DFT results

## Ba5Bi2O2 (P4/mmm), neutral Bi vacancy (12-fold site), 36-atom cell
DFT-r2SCAN results
mean outward shift of the defect site's first shell of neighbours: 0.057 Å
largest shift of a host atom: 0.068 Å

## hexagonal Ga2S3, Sb_Ga (site 1 of 2), 1 of 12 replaced
rSCAN results
calculated widest gap near the Fermi level: 2.104 eV
calculated gap between filled and empty levels: 2.104 eV
experiment: undoped Ga2S3 (Cc): band gap = 2.8 eV

## PdCo2Ge2(100) surface (P4/mbm), 13.6 Å thick
DFT-PBEsol results
calculated band gap: 0.00 eV

## Sr2CuO2ClI(100) surface (I4mm), 7.9 Å thick
BEEF-vdW results
density of states within about 0.2 eV of the Fermi level: 0.234 states/eV per atom

## SrTa4O11 (P6_322), Mo_Ta (site 2 of 2), 1 of 8 replaced
DFT-r2SCAN results
substitution energy: 3.98 eV

## La5Ag2Sb (I4/mcm), V_La^{0} (12-fold site), 32 atoms/cell
DFT-PBEsol results
density of states within about 0.4 eV of the Fermi level: 1.237 states/eV per atom

## Na2AgP (Cmcm), neutral Ag interstitial, 32-atom cell, from the pure elements
r2SCAN+D4 results
formation energy: 1.71 eV

## Hf3VIr12 (P4/mmm)
r2SCAN+SOC results
density of states within about 0.4 eV of the Fermi level: 0.620 states/eV per atom